First-principles data

[ωB97X-D3(BJ)] gaseous CrBr3, name: chromium tribromide: harmonic vibrational wavenumber (mode 1 of 6, in increasing order) = 59 cm⁻¹, harmonic vibrational wavenumber (mode 2 of 6, in increasing order) = 66 cm⁻¹, harmonic vibrational wavenumber (mode 3 of 6, in increasing order) = 67 cm⁻¹, harmonic vibrational wavenumber (mode 4 of 6, in increasing order) = 241 cm⁻¹, harmonic vibrational wavenumber (mode 5 of 6, in increasing order) = 405 cm⁻¹, harmonic vibrational wavenumber (mode 6 of 6, in increasing order) = 406 cm⁻¹
[DD-RSH-CAM] ferroelectric LiNbO3 (R3c), interstitial Cu (remark: a lower state may be missing; less sure for a partly filled d or f shell; a charge may not be stable; the carriers may be the host's own; the guest may have taken a host atom's site; this method missed its lab check): (4+/3+) thermodynamic transition level above the valence band edge = 1.58 eV, (4+/3+) thermodynamic transition level below the conduction band edge = 4.71 eV